DFT results

Rb2GeSe3 [C2/m], -2.4% uniaxial strain along [001] by GGA-PBEsol -> longest Se–X distance (X = first-shell neighbor) 2.442 angstrom, mean transverse strain ε_trans 0.502 %
HgCd5S3Se3 [Cm], +2% biaxial strain in the (001) plane by GGA-PBEsol -> longest Se–X distance (X = first-shell neighbor) 2.658 angstrom, strain along the (001) plane normal -2.555 %
SnGe7Se5Te3 [Pm], +3% biaxial strain in the (001) plane by rev-vdW-DF2 -> longest Se–X distance (X = first-shell neighbor) 2.765 angstrom, strain along the (001) plane normal -1.356 %
SnHfS2Se2 [Pm], at 3 GPa by PBE+D3(BJ) -> longest Se–X distance (X = first-shell neighbor) 2.695 angstrom, volumetric change -7.150 %